DFT results

We ran DFT-LDA on Sc2Rh4SnGe (P4/nmm) (remark: doubtful: it includes the strain energy of another functional's geometry) and found that its E_form is -0.9 eV atom⁻¹.

When Zn2Cd4Se3Te3 (Cm) is calculated with HSE06 hybrid DFT, the E_form is -0.7 eV atom⁻¹.

When the Fe-Pt-Ni compound Fe2PtNi4 (Imm2) is calculated with BEEF-vdW (remark: doubtful: it includes the strain energy of another functional's geometry), the E_form is 0.0 eV atom⁻¹.

When WMo3S2Te6 (Imm2) is calculated with MS2 (remark: doubtful: it includes the strain energy of another functional's geometry), the E_form is -0.4 eV atom⁻¹.

We ran DFT (PBEsol) on the titanium nickel boride TiNi2B4 (Immm) and found that its E_form is -0.6 eV atom⁻¹.

We ran r2SCAN meta-GGA on the Co-Au-Ga compound CoAu2Ga2 (P3m1) (remark: doubtful) and found that its E_form is 0.0 eV atom⁻¹.

We ran r2SCAN meta-GGA on the Pd-Au compound PdAu4 (Immm) and found that its E_form is -0.1 eV atom⁻¹.

We ran r2SCAN meta-GGA on the titanium boride Ti5B6 (Cmmm) and found that its E_form is -1.0 eV atom⁻¹.

When the strontium scandium ruthenium oxide Sr2ScRuO6 (P4/mmm) is calculated with SevenNet-0 (machine-learned potential), the E_form is -2.4 eV atom⁻¹.

We ran optB88-vdW on Pd3Ag2Bi (Cmmm) and found that its E_form is -0.1 eV atom⁻¹.

We ran HSE06 hybrid DFT on the Zn-Pd-In compound ZnPd2In (Fm-3m) and found that its E_form is -0.7 eV atom⁻¹.

We ran r2SCAN meta-GGA on BeCd2Se2Te (P3m1) and found that its E_form is -0.7 eV atom⁻¹.

When the Ta-W compound Ta3W5 (R32) is calculated with DFT-LDA (remark: doubtful: it includes the strain energy of another functional's geometry), the E_form is 0.1 eV atom⁻¹.

When SrCaP4O8 (Cm) is calculated with DFT-LDA (remark: doubtful: it includes the strain energy of another functional's geometry), the E_form is -2.3 eV atom⁻¹.

We ran r²SCAN-L on Ta5B6 (Cmmm) (remark: doubtful: it includes the strain energy of another functional's geometry) and found that its E_form is -0.8 eV atom⁻¹.

When the scandium indium gallium nitride Sc2InGa2N5 (P-1) (P-1 ordering, 56% unlike pairs) is calculated with r2SCAN meta-GGA (remark: doubtful: it includes the strain energy of another functional's geometry), the E_form is -0.9 eV atom⁻¹.